{"formula": "the reaction Al(dmap)Cl* → Al(dmap)* + Cl* on Al/Cu-terminated η2-CuAl(001) (axes b < c < a)", "case": "dmap: 1-dimethylamino-2-propoxide", "xc": "rev-vdW-DF2", "remark": "the saddle has no imaginary mode on a rigid slab", "d(Al–Cl) at the transition state for the bond being cleaved [Å]": 3.42, "E_ZPE(TS) − E_ZPE(IS) [eV]": 0.00}